## CH₃GeNO (Pnma, no. 62), pressurized to 6 GPa
HSE06+D3 results
calculated energy band gap: 6.38 eV

## Zn8SeTe7 (R3m)
HSE06 results
remark: doubtful: it includes the strain energy of another functional's geometry
formation enthalpy: -0.63 eV/atom

## S (P3221), +1.5% uniaxial strain along [0001]
HSE06+BSE results
binding energy E_bind of the lowest momentum-direct exciton: 0.795 eV
EX (lowest bright state): 2.899 eV
refractive index n at 589 nm with electron-hole interaction: 2.659
expt.: unstrained S (α, orthorhombic, Fddd): refractive index = 2.0377 (at 589 nm, orthorhombic)

## Ni₂YP₂ (Fddd, no. 70)
r²SCAN results
DOS within ~0.2 eV of EF: 0.343 states/eV per atom

## Ni₄Co₁₅Fe (P4/mmm, no. 123), pressurized to 7.5 GPa
GGA-PBEsol results
magnetic moment per atom: 1.43 μB/atom

## CdMg₂S₂Te (Cmc2₁, no. 36), +4.5% (001) biaxial strain, out-of-plane dimension fixed
HSE06 results
mean nearest-neighbour (NN) spacing: 2.599 Å
minimum first-shell coordination distance d_min of Te: 2.863 Å
longest Te–neighbour distance in the first coordination sphere: 2.910 Å

## PdGeS₂Se (C2/m, no. 12), ε_biax = +0.75% in the (010) plane
r2SCAN+rVV10 results
directional harmonic mean hole mass ⟨1/mh*⟩⁻¹: 1.355 mₑ
E_strain: 0.193 meV/atom
average in-plane stress (tensile positive): 0.326 GPa

## Ni₅PdTe₆Se₂ (R3m, no. 160), ε_biax = -1% in the (0001) plane
r²SCAN results
out-of-plane strain ε⊥ for the (0001) orientation: 1.046 %

## AsSeBr (P63mc)
HSE06+D3 results
calculated direct gap Eg,dir: 1.880 eV
G_VRH: 13.15 GPa
aggregate Young's modulus Y (VRH): 33.09 GPa
elastic tensor component C11: 80.14 GPa
elastic tensor component C12: 26.11 GPa
elastic tensor component C13: 5.81 GPa

## ZrHfSi (I4/mmm)
HSE06 results
DOS within ~0.2 eV of EF: 0.531 states/eV per atom

## HgCd₂Mg₃Se₆ (P3m1, no. 156)
GGA-PBEsol results
Debye temperature from elastic constants: 189.9 K

## Hg₄SSeTe₂ (C2/m, no. 12)
PET-OMat-S (machine-learned potential) results
softest optical mode frequency at q = 0 (negative if unstable): -87.29 cm⁻¹